crystal	symmetry	functional	V/N [Å³ per atom]
La2YbH8	Immm	DFT-r2SCAN	11